Calculated properties

compound & symmetry & case & functional & result \\
\hline
PbSnO3(310) surface & I4/m, no. 87 & - & r2SCAN & surface energy σ 0.40 J/m^2 \\
Al2SnTe & I-42d & - & the study of doping limits (r²SCAN+rVV10, against HSE06's band edges) & p-type doping limit above the VBM 0.27 eV; n-type doping limit below the conduction band minimum 0.41 eV \\
Ba2CoZr3F20 & P1, no. 1 & - & PBE0 & calculated E_gap 3.75 eV \\
Bi2GeO5 & Cmc21 & compare: mixture & BEEF-vdW against the same mixture relaxed again & BEEF-vdW energy relative to the mixture of competing phases 11 meV/atom \\
monoclinic Ga2O3(100) surface & - & - & r2SCAN & surface energy σ 0.68 J/m^2 \\
Ga2GeO5 & Pnnm, no. 58 & - & G0W0 from r²SCAN, before the exciton & calculated G₀W₀ quasiparticle gap (excitonic effects neglected) 5.36 eV \\
Ge2Te3 & P-31m, no. 162 & - & r²SCAN+D4 & modulus of rigidity 13 GPa; Young's modulus (Y) 33 GPa \\
Zr2AgIn & P4/mmm, no. 123 & - & r2SCAN & modulus of rigidity 39 GPa; Young's modulus (Y) 105 GPa \\